DFT results

A native oxygen interstitial in alpha-quartz silica (No. 154) (most stable configuration of each charge state) was studied in HSE06 (remark: not checked against measurements), where its lowest principal value of the elastic dipole (positive if it expands the crystal) (charge 0) equals -1.2 eV, its middle principal value of the elastic dipole (positive if it expands the crystal) (charge 0) equals -0.3 eV and its highest principal value of the elastic dipole (positive if it expands the crystal) (charge 0) equals 11.8 eV.
A Ga atom (bonded to 4 O; 3.29 Å from the defect) at interstitial H (charge -1; as H on metal; nearest metals Ga at 1.6 Å, Ga at 2.6 Å, Ga at 3.1 Å, Ga at 3.2 Å and Ga at 3.3 Å) in amorphous In-Ga oxide (In:Ga = 1:5) was studied in HSE06 on r2SCAN geometries (remark: such values missed their lab check; a learned potential made the glass; usually not the lowest form at this charge), where its quadrupole coupling C_Q of ⁷¹Ga equals -19.3 MHz.
An inhibitor layer of butylamine (bound by BuNH2 + OH* → C4H10N* + H2O) on amorphous HfO2 with 6.7 OH per nm² (1.19 nm² cell) was studied in optB88-vdW//r2SCAN+rVV10 (remark: r2SCAN+rVV10 missed its lab check on layers' densities and losses; one patch of a glass that a learned potential made; the full layer is unfavourable at 200 °C and 100 Pa), where its reaction energy per added molecule (from 3.3 to 4.2 per nm²) equals 0.26 eV and its reaction energy per added molecule (from 4.2 to 5 per nm²) equals 0.93 eV.
splitting of chemisorbed CH$_{2}$NH into adsorbed CH$_{2}$N and a hydrogen adatom on Al-terminated Al$_{3}$Ta(110) was studied in harmonic transition-state theory on RPBE//rev-vdW-DF2, where its log10 of the forward rate constant in s⁻¹ (200 °C) equals 0.8, its log10 of the forward rate constant in s⁻¹ (300 °C) equals 3.0, its log10 of the forward rate constant in s⁻¹ (400 °C) equals 4.6, its log10 of the backward rate constant in s⁻¹ (300 °C, per site at unit coverages) equals 4.0 and its log10 of the reaction probability per collision from the gas (300 °C) equals -8.3.
An O atom (bonded to 3 Ga; 3.09 Å from the defect) at an O vacancy holding one H (charge -1; as H on metal; the missing O was bonded to 2 In, 1 Ga and 1 Zn; nearest metals In at 1.3 Å, In at 2.1 Å, Ga at 2.3 Å, Zn at 2.7 Å and Ga at 3.4 Å) in amorphous InGaZnO$_{4}$ quenched at 3 K/ps was studied in r2SCAN (remark: not checked against measurements; a learned potential made the glass; metals trap two of the electrons, and in HSE06 such forms are almost never as stable as charge +1; without the cell's charged background, about 0.2 eV higher per unit of positive charge; with the core hole its sign may differ), where its initial-state O 1s binding-energy shift (relative to its element's mean in the defect-free film) equals 0.47 eV and its initial-state O 1s binding-energy shift (relative to the same atom without the defect) equals 0.35 eV.
The reaction O-H* + MoO2Br2 → O-MoOBr2(OH)* on amorphous Ta$_{2}$O$_{5}$ with 4.7 OH/nm² (cell footprint 1.27 nm²) was studied in r2SCAN+rVV10 (remark: this method missed its lab check on barriers; a higher saddle may lie on the way; includes a surface proton's move; one patch of a glass that a learned potential made; other bonds change too; the slab has a lower form), where its activation barrier (from the adsorbed state) equals 0.18 eV.
a free pair of neutral argon and lead atoms (most stable electronic state found, E = 0 for the dissociated atoms) was studied in scalar-relativistic r2SCAN (remark: not checked against measurements; lacks spin-orbit coupling, which matters here), where its interaction energy (2.8 Å apart) equals 0.060 eV and its interaction energy (3 Å apart) equals -0.035 eV.
The reaction O-H* + SiH3(nBu) → O-SiH2(nBu)* + H2 (SiH3(nBu) = butylsilane) on amorphous Al$_{2}$O$_{3}$ with 7.2 OH/nm² (cell footprint 1.11 nm²) was studied in rev-vdW-DF2//r2SCAN+rVV10 (remark: not checked against measurements; one patch of a glass that a learned potential made; the slab has a lower form), where its reaction energy (from the separated reactants to the adsorbed products) equals -1.03 eV, its reaction energy (from the separated reactants to the separated products) equals -0.92 eV and its desorption energy of the gaseous product equals 0.11 eV.
Within PBEsol (partly with r2SCAN force constants) + T-matrix and Boltzmann transport, chlorine at a substitutional site in cubic diamond (carbon) (defect charge +2, spin moment 1 μ$_{B}$, phonon-electron scattering not included) (remark: the same calculation in r2SCAN missed its lab check on dopants that give free carriers; leaves out scattering by the defect's spin or reorientation; rough, as it's largely extrapolated to long waves; from a small supercell, whose images affect the defect strongly; the force constants are rough) is found to have a lattice thermal conductivity at 300 K (1e21 defects/cm³) of 116 W/(m K).
one chlorine atom introduced into the amorphous Ta$_{2}$N structure (in one cell, at the most stable site, with nearby atoms Ta 2.40, Ta 2.63, Ta 2.81, Ta 2.83, Ta 2.87, Ta 2.89 Å away) was studied in r2SCAN (remark: a most stable site has a host atom moved to another place, and a lower one may have been missed; a learned potential made the glass), where its vibrational frequency of Cl in the fixed host (lowest of three modes) equals 164 cm⁻¹, its vibrational frequency of Cl in the fixed host (middle of three modes) equals 227 cm⁻¹ and its vibrational frequency of Cl in the fixed host (highest of three modes) equals 336 cm⁻¹.
Within harmonic transition-state theory on optB88-vdW//rev-vdW-DF2, the reaction Ru(EtCp)2* + H* → Ru(EtCp)* + EtCpH* on Ru/Si-terminated CsCl-type RuSi(110) (EtCpH: 1-ethylcyclopentadiene) (remark: the same calculation in rev-vdW-DF2 missed its lab check on barriers; the path may rise further; only an estimate, as no saddle converged) is found to have a log10 of the forward rate constant in s⁻¹ (200 °C, per site at unit coverages) of 7.9, a log10 of the forward rate constant in s⁻¹ (300 °C, per site at unit coverages) of 8.6, a log10 of the forward rate constant in s⁻¹ (400 °C, per site at unit coverages) of 9.2 and a log10 of the backward rate constant in s⁻¹ (300 °C, per site at unit coverages) of 2.1.
The reaction BuCCH → C6H9* + H* (by C-H scission; BuCCH = 1-hexyne) on clean molybdenum (110) surface (cell footprint 1.12 nm²) was studied in rev-vdW-DF2//r2SCAN+rVV10 (remark: r2SCAN+rVV10 missed its lab check on barriers), where its activation barrier (from the adsorbed state) equals 1.06 eV and its transition-state energy (relative to the separated reactants) equals -3.19 eV.
Chlorine in an interstitial position in 3C-silicon carbide (No. 216) (at the global minimum of its migration energy profile) was studied in PBEsol (remark: a rival form or path lies close; not checked against measurements), where its lowest principal value of the elastic dipole (positive if it expands the crystal) (charge +1, Fermi level at the valence band top) equals 9.7 eV, its middle principal value of the elastic dipole (positive if it expands the crystal) (charge +1, Fermi level at the valence band top) equals 13.1 eV and its highest principal value of the elastic dipole (positive if it expands the crystal) (charge +1, Fermi level at the valence band top) equals 48.1 eV.
the reaction Ru(dmbd)(CO)3* → Ru(CO)3* + dmbd* on Ru(0001) precovered with 7.5 H per nm² (1.59 nm² cell, dmbd: 2,3-dimethylbutadiene) was studied in RPBE//rev-vdW-DF2 (remark: the clean surface's value is doubtful; DFT didn't follow the whole path), where its energy of the transition state less that on the clean surface, both relative to the gas equals 0.52 eV.
Within LAK on r2SCAN geometries, a Ga atom (neighbours O at 1.88, 1.88, 1.96 and 2.34 Å; H at 1.55 Å; nearest metal Ga at 2.99 Å; 1.55 Å from the defect) at an O vacancy holding one H (charge 0; as H on metal; the missing O was bonded to 3 Ga; nearest metals Ga at 1.7 Å, Ga at 1.9 Å, Ga at 2.5 Å, Ga at 3.3 Å and Ga at 3.3 Å) in glassy Ga$_{2}$O$_{3}$ (remark: not checked against measurements; a learned potential made the glass; the isotropic part lacks core polarization; this form is never the stable one in HSE06) is found to have an isotropic ⁶⁹Ga hyperfine coupling of 340 MHz, a principal ⁶⁹Ga hyperfine value (smallest in size) of 324 MHz, a principal ⁶⁹Ga hyperfine value (middle in size) of 326 MHz and a principal ⁶⁹Ga hyperfine value (largest in size) of 370 MHz.
Within PBE0-D3(BJ) on r2SCAN+rVV10 geometries, the reaction Si-O + NH3 → Si-NH2 + H-O of one molecule with one Si-O bond in amorphous silicon oxycarbide with 9% C and no H (modelled as Si42C10O64) (at one 1.67 Å bond picked for a low transition state, with the attacked Si bonded to 4 O, and the leaving O to 2 Si at an angle of 158° to the bond) (remark: not checked against measurements; the glass is a bond-switching model; other bonds change too) is found to have an energy of the molecule beside the bond before it reacts (relative to the free gas and the empty glass) of -1.14 eV.